Crystal, Space group, System, Functional, Remark, Energy of formation [eV]
Ba4Bi2O, P2_1/m, "neutral Bi vacancy (8-fold site), pure-element reservoirs, 28-atom supercell", HSE06 hybrid DFT, doubtful: it includes the strain energy of another functional's geometry, 3.27
Ba2Au4Zn3Ga, P-4m2, "neutral Zn vacancy (4-fold site), 30-atom cell, from the pure elements", PET-OMat-S (machine-learned potential), -, 0.43